Computed values

Rb4YAc3O8 in R-3m, no. 166
functional: r2SCAN shifted to the HSE06 gap + SOC
n⊥c (λ = 589 nm): 1.90
real part of the refractive index for E ∥ c at 589 nm: 1.83

BiInAl2S6 in C2/c, no. 15
functional: r2SCAN shifted to the HSE06 gap
refractive index at 589 nm at 39° to the c axis: 2.72
refractive index nb at 589 nm: 2.80
principal refractive index at 589 nm (50° from a): 2.84

K3ScNp2O9 in P-3m1, no. 164
functional: r2SCAN shifted to the HSE06 gap
n⊥c (λ = 589 nm): 2.18
real part of the refractive index for E ∥ c at 589 nm: 2.20

NaLiCd2F6 in R3, no. 146
functional: r2SCAN shifted to the HSE06 gap
n⊥c (λ = 589 nm): 1.50
real part of the refractive index for E ∥ c at 589 nm: 1.49

NaCaNpCl6 in P-31c
functional: r2SCAN+rVV10 shifted to the HSE06 gap
n⊥c (λ = 589 nm): 1.72
real part of the refractive index for E ∥ c at 589 nm: 1.66

MgMnSnO4 in Imma, no. 74
functional: r2SCAN+U shifted to the HSE06 gap
refractive index na at 589 nm: 1.88
refractive index nb at 589 nm: 1.92
real part of the refractive index for E ∥ c at 589 nm: 1.91

C20H24CoN14O4 in P-1, no. 2
functional: r2SCAN+rVV10 shifted to the HSE06 gap
refractive index at 589 nm for light polarized at 31° to b: 1.55
principal refractive index at 589 nm (37° from a): 1.71
refractive index at 589 nm at 13° to the c axis: 1.80

CsAgBe2F6 in C2/c, no. 15
functional: r2SCAN shifted to the HSE06 gap
n(589 nm) for E ⊥ bc: 1.47
refractive index nb at 589 nm: 1.48
real part of the refractive index for E ∥ c at 589 nm: 1.49